Simulation summary

BaErFe4O7 [C2] by r²SCAN+U -> occupation n_5p per Ba atom 5.9, mean energy of the filled barium 5p states measured from the valence band edge -12.89 eV, occupation n_5d per Er atom 1.2, mean energy of the filled erbium 5d states measured from the valence band edge -4.54 eV, occupation n_3d per Fe atom 6.1, mean energy of the filled iron 3d states measured from the valence band edge -4.67 eV
CaYGa4 [P6/mmm] by DFT (r2SCAN) -> occupation n_4d per Y atom 1.9, normalized first moment of the occupied Y 4d projected density of states about EF -2.23 eV, occupation n_4s per Ga atom 1.0, normalized first moment of the occupied Ga 4s projected density of states about EF -7.06 eV, occupation n_4p per Ga atom 2.5, normalized first moment of the occupied Ga 4p projected density of states about EF -2.63 eV
SrFe12B6 [R-3m] by DFT (r2SCAN) -> occupation n_3d per Fe atom 6.7, normalized first moment of the occupied Fe 3d projected density of states about EF -2.88 eV, occupation n_2p per B atom 2.8, normalized first moment of the occupied B 2p projected density of states about EF -4.07 eV
TaNi5Cu2 [I4/mmm] by DFT (r2SCAN) -> occupation n_5d per Ta atom 4.1, normalized first moment of the occupied Ta 5d projected density of states about EF -3.56 eV, occupation n_3d per Ni atom 8.9, normalized first moment of the occupied Ni 3d projected density of states about EF -2.02 eV, occupation n_3d per Cu atom 9.8, normalized first moment of the occupied Cu 3d projected density of states about EF -2.89 eV
LaInSnBi [Pmmm] by r²SCAN+rVV10 -> occupation n_5d per La atom 2.3, normalized first moment of the occupied La 5d projected density of states about EF -2.73 eV, occupation n_4f per La atom 0.2, normalized first moment of the occupied La 4f projected density of states about EF -1.18 eV, occupation n_5s per In atom 1.3, normalized first moment of the occupied In 5s projected density of states about EF -5.05 eV
Na3Bi3PaSe8 [R-3m] by r²SCAN+rVV10 -> occupation n_6s per Bi atom 2.0, mean energy of the filled bismuth 6s states measured from the valence band edge -11.32 eV, occupation n_6p per Bi atom 2.2, occupation n_6d per Pa atom 2.4, occupation n_5f per Pa atom 1.8, mean energy of the filled protactinium 5f states measured from the valence band edge -1.02 eV
Sr4Mg3Zn [P4/mmm] by DFT (r2SCAN) -> occupation n_3d per Zn atom 10, normalized first moment of the occupied Zn 3d projected density of states about EF -7.12 eV
Li4PbMnO6 [C2] by r²SCAN+U -> occupation n_6s per Pb atom 0.9, mean energy of the filled lead 6s states measured from the valence band edge -6.85 eV, occupation n_6p per Pb atom 0.9, mean energy of the filled lead 6p states measured from the valence band edge -3.42 eV, occupation n_3d per Mn atom 4.8, mean energy of the filled manganese 3d states measured from the valence band edge -3.40 eV
CaSc5In6 [Immm] by DFT (r2SCAN) -> occupation n_3d per Sc atom 1.9, normalized first moment of the occupied Sc 3d projected density of states about EF -1.65 eV, occupation n_5s per In atom 1.3, normalized first moment of the occupied In 5s projected density of states about EF -6.01 eV, occupation n_5p per In atom 2.5, normalized first moment of the occupied In 5p projected density of states about EF -2.58 eV
BaPdIn2Ge [I4mm] by DFT (r2SCAN) -> occupation n_5p per Ba atom 5.9, normalized first moment of the occupied Ba 5p projected density of states about EF -13.59 eV, occupation n_4d per Pd atom 9.4, normalized first moment of the occupied Pd 4d projected density of states about EF -3.07 eV, occupation n_5s per In atom 1.2, normalized first moment of the occupied In 5s projected density of states about EF -5.35 eV
MgMnRu2 [P4/mmm] by DFT (r2SCAN) -> occupation n_3d per Mn atom 5.5, normalized first moment of the occupied Mn 3d projected density of states about EF -2.75 eV, occupation n_4d per Ru atom 7.6, normalized first moment of the occupied Ru 4d projected density of states about EF -2.26 eV
CoRuS4 [P21/c] by DFT (r2SCAN) -> occupation n_3d per Co atom 7.8, normalized first moment of the occupied Co 3d projected density of states about EF -2.05 eV, occupation n_4d per Ru atom 7.1, normalized first moment of the occupied Ru 4d projected density of states about EF -2.88 eV, occupation n_3p per S atom 4.2, normalized first moment of the occupied S 3p projected density of states about EF -5.37 eV
Li2BaV2O7 [R32] by DFT (r2SCAN) -> occupation n_5p per Ba atom 6.0, mean energy of the filled barium 5p states measured from the valence band edge -9.78 eV, occupation n_3d per V atom 2.9, mean energy of the filled vanadium 3d states measured from the valence band edge -2.67 eV, occupation n_2p per O atom 5.0, mean energy of the filled oxygen 2p states measured from the valence band edge -1.61 eV
TiRhIrGa [F-43m] by DFT (r2SCAN) -> occupation n_3d per Ti atom 2.7, normalized first moment of the occupied Ti 3d projected density of states about EF -3.39 eV, occupation n_4d per Rh atom 8.3, normalized first moment of the occupied Rh 4d projected density of states about EF -3.55 eV, occupation n_5d per Ir atom 8.0, normalized first moment of the occupied Ir 5d projected density of states about EF -3.82 eV
CsRb2PuBr6 [P21/c] by r²SCAN+U -> occupation n_5p per Cs atom 6.0, mean energy of the filled cesium 5p states measured from the valence band edge -7.58 eV, occupation n_4p per Rb atom 6.0, mean energy of the filled rubidium 4p states measured from the valence band edge -10.16 eV, occupation n_6d per Pu atom 1.9, occupation n_5f per Pu atom 5.2
Hg2PaF6 [P-31m] by DFT (r2SCAN) -> occupation n_2p per F atom 5.4, normalized first moment of the occupied F 2p projected density of states about EF -4.13 eV
BaPtSnSi2 [I4mm] by DFT (r2SCAN) -> occupation n_5p per Ba atom 5.9, normalized first moment of the occupied Ba 5p projected density of states about EF -13.48 eV, occupation n_5d per Pt atom 9.0, normalized first moment of the occupied Pt 5d projected density of states about EF -3.99 eV, occupation n_5s per Sn atom 1.5, normalized first moment of the occupied Sn 5s projected density of states about EF -7.43 eV
C5H6AgClN4O6 [P-1] by r²SCAN+rVV10 -> occupation n_4d per Ag atom 9.8, mean energy of the filled silver 4d states measured from the valence band edge -2.03 eV, occupation n_2p per C atom 2.3, mean energy of the filled carbon 2p states measured from the valence band edge -5.93 eV, occupation n_2p per O atom 4.7, mean energy of the filled oxygen 2p states measured from the valence band edge -4.32 eV
Ti2MoGa3 [Cmmm] by DFT (r2SCAN) -> occupation n_4p per Ga atom 2.3, normalized first moment of the occupied Ga 4p projected density of states about EF -3.48 eV
Zr4Co3Cu [Pmm2] by DFT (r2SCAN) -> occupation n_4d per Zr atom 3.2, normalized first moment of the occupied Zr 4d projected density of states about EF -2.08 eV, occupation n_3d per Co atom 7.9, normalized first moment of the occupied Co 3d projected density of states about EF -1.93 eV, occupation n_3d per Cu atom 9.6, normalized first moment of the occupied Cu 3d projected density of states about EF -3.74 eV
Y3Pd4Zn2 [C2/m] by DFT (r2SCAN) -> occupation n_4d per Y atom 2.0, normalized first moment of the occupied Y 4d projected density of states about EF -2.47 eV, occupation n_4d per Pd atom 9.4, normalized first moment of the occupied Pd 4d projected density of states about EF -3.30 eV, occupation n_3d per Zn atom 10, normalized first moment of the occupied Zn 3d projected density of states about EF -7.36 eV
In2GaBi [P21/m] by r²SCAN+rVV10 -> occupation n_4p per Ga atom 2.0, occupation n_6s per Bi atom 1.8, normalized first moment of the occupied Bi 6s projected density of states about EF -10.67 eV, occupation n_6p per Bi atom 3.0, normalized first moment of the occupied Bi 6p projected density of states about EF -2.72 eV
PdGaAl [F-43m] by DFT (r2SCAN) -> occupation n_4d per Pd atom 9.3, normalized first moment of the occupied Pd 4d projected density of states about EF -4.14 eV, occupation n_4s per Ga atom 1.1, normalized first moment of the occupied Ga 4s projected density of states about EF -6.68 eV, occupation n_4p per Ga atom 2.1, normalized first moment of the occupied Ga 4p projected density of states about EF -3.36 eV
Ba2Pd3In5 [Ibam] by DFT (r2SCAN) -> occupation n_5p per Ba atom 6.0, normalized first moment of the occupied Ba 5p projected density of states about EF -13.69 eV, occupation n_4d per Pd atom 9.4, normalized first moment of the occupied Pd 4d projected density of states about EF -2.88 eV, occupation n_5s per In atom 1.3, normalized first moment of the occupied In 5s projected density of states about EF -5.43 eV
Ba5Ni [Cm] by DFT (r2SCAN) -> occupation n_5p per Ba atom 6.0, normalized first moment of the occupied Ba 5p projected density of states about EF -14.53 eV, occupation n_3d per Ni atom 9.2, normalized first moment of the occupied Ni 3d projected density of states about EF -1.26 eV
CaIrO3 [Pnma] by DFT (r2SCAN) -> occupation n_5d per Ir atom 6.8, normalized first moment of the occupied Ir 5d projected density of states about EF -3.58 eV, occupation n_2p per O atom 5.0, normalized first moment of the occupied O 2p projected density of states about EF -4.31 eV
CaAgF5 [P-1] by DFT (r2SCAN) -> occupation n_4d per Ag atom 8.9, mean energy of the filled silver 4d states measured from the valence band edge -3.79 eV, occupation n_2p per F atom 5.7, mean energy of the filled fluorine 2p states measured from the valence band edge -2.80 eV
FePd15Sn4 [P4/mmm] by DFT (r2SCAN) -> occupation n_5p per Sn atom 2.4, normalized first moment of the occupied Sn 5p projected density of states about EF -4.28 eV
Ti10Nb4Ga [C2/m] by DFT (r2SCAN) -> occupation n_3d per Ti atom 2.9, normalized first moment of the occupied Ti 3d projected density of states about EF -1.20 eV, occupation n_4d per Nb atom 4.5, normalized first moment of the occupied Nb 4d projected density of states about EF -1.52 eV, occupation n_4s per Ga atom 1.2, normalized first moment of the occupied Ga 4s projected density of states about EF -6.75 eV
ZrAuInGa [Pmmm] by DFT (r2SCAN) -> occupation n_4d per Zr atom 3.3, normalized first moment of the occupied Zr 4d projected density of states about EF -2.17 eV, occupation n_5d per Au atom 9.6, normalized first moment of the occupied Au 5d projected density of states about EF -4.99 eV, occupation n_5s per In atom 1.1, normalized first moment of the occupied In 5s projected density of states about EF -6.11 eV
CaRu2Sn2B [P4/mmm] by DFT (r2SCAN) -> occupation n_2p per B atom 2.3, normalized first moment of the occupied B 2p projected density of states about EF -4.23 eV
D019 Mg3Sn by DFT (r2SCAN) -> occupation n_5s per Sn atom 1.8, normalized first moment of the occupied Sn 5s projected density of states about EF -7.63 eV, occupation n_5p per Sn atom 4.2, normalized first moment of the occupied Sn 5p projected density of states about EF -2.94 eV